Calculated properties

At the transition-state theory on HSE06-D3(BJ)//r2SCAN+rVV10 level, the reaction C2H3O2* + H* → AcOH at a full inhibitor layer of acetic acid (bound by AcOH + OH* → C2H3O2* + H2O; 5.4 per nm²) on amorphous Al2O3 with 7.2 OH per nm² (1.11 nm² cell) (remark: r2SCAN+rVV10 missed its lab check on layers' densities and losses; an unconfirmed saddle; one patch of a glass that a learned potential made; other bonds change too; the loss may only thin the layer; the slab has a lower form; with estimated vibrations) shows a log10 of the net rate per site in s⁻¹ at 150 °C, ignoring competing reactions of -8.2, a log10 of the net rate per site in s⁻¹ at 250 °C, ignoring competing reactions of -4.1, a log10 of the net rate per site in s⁻¹ at 350 °C, ignoring competing reactions of -1.2 and a log10 of the net rate per site in s⁻¹ at 450 °C, ignoring competing reactions of 0.8.